CCSD(T)//ωB97X-D3(BJ) run on gas-phase dissociative ionization e⁻ + MoO2(OEt) → MoO2 + OEt⁺ (rearranged) + 2 e⁻ (remark: not checked against measurements; some of this molecule's thresholds have a large triples correction) finished: minimum energy thermochemically required for the reaction at 0 K = 10.91 eV
r²SCAN-D4//ωB97X-D3(BJ) run on the gas-phase ion-pair formation e⁻ + Sn(acac) → Sn⁺ + acac⁻ + e⁻, acac: acetylacetonato (remark: not checked against measurements) finished: minimum energy thermochemically required for the reaction at 0 K = 8.16 eV
CCSD(T)//ωB97X-D3(BJ) run on I⁺ fragment ion production via e⁻ + RuI₂ → RuI + I⁺ + 2e⁻ in the gas phase (remark: not checked against measurements; includes a large, rough spin-orbit shift) finished: minimum energy thermochemically required for the reaction at 0 K = 13.00 eV
PBE0-D3(BJ)//ωB97X-D3(BJ) run on gas-phase dissociative electron attachment e⁻ + Et2O → OEt + C2H5⁻, parent molecule: diethyl ether (remark: not checked against measurements; a structure keeps a stray imaginary mode) finished: minimum energy thermochemically required for the reaction at 0 K = 3.75 eV
B2GP-PLYP-D3(BJ)//ωB97X-D3(BJ) run on reaction AlH(NH₃)(g) + e⁻ → AlH⁺(g) + NH₃(g) + 2e⁻ (remark: not checked against measurements) finished: minimum energy thermochemically required for the reaction at 0 K = 8.60 eV
r²SCAN-D4//ωB97X-D3(BJ) run on dissociative electron attachment to gas-phase AuF₃ yielding AuF₂⁻ + F (remark: not checked against measurements) finished: minimum energy thermochemically required for the reaction at 0 K = -2.01 eV
ωB97M-V//ωB97X-D3(BJ) run on the gas-phase ion-pair formation e⁻ + MoO2Cl2(OMe2) → MoO2Cl(OMe2)⁺ + Cl⁻ + e⁻ (remark: not checked against measurements) finished: minimum energy thermochemically required for the reaction at 0 K = 7.11 eV
CCSD(T)//ωB97X-D3(BJ) run on gas-phase dissociative electron attachment e⁻ + IrMeCl → IrCl + CH3⁻ (remark: not checked against measurements; a ground state's spin is unsure) finished: minimum energy thermochemically required for the reaction at 0 K = 2.63 eV